When the Σ5 (001) twist grain boundary in rock-salt TaC is calculated with r2SCAN (remark: not checked against measurements), the work of separation to the crystal's plain, relaxed faces is 1.10 J/m² and the work of cleaving the perfect crystal on the boundary's planes is 3.37 J/m².

When the Σ75 (7-51)[11-2] symmetric tilt grain boundary in rock-salt MgO is calculated with r2SCAN (remark: not checked against measurements), the work of separation to the crystal's plain, relaxed faces is 3.24 J/m² and the work of cleaving the perfect crystal on the boundary's planes is 5.50 J/m².